DFT results

Calculations on the (110) InPd2Y2 surface (P4/mbm) (half a layer of In termination above Y) with DFT-r2SCAN yield a vacuum work function of 3.84 eV.
Calculations on the (100) surface of A15 Mo3Pt (Pm-3n) (ending in Mo2Pt over Mo) with DFT-r2SCAN yield a vacuum work function of 4.90 eV.
With DFT-r2SCAN, we obtain for the (001) Zn2Pd3Nb surface (P4/mmm) (half a layer of Zn termination above Pd and Nb) a vacuum work function of 4.18 eV.
With DFT-r2SCAN, we obtain for the (100) surface of Hf6Co16Si7 (Fm-3m) (ending in 4 Co over Hf) a vacuum work function of 4.06 eV.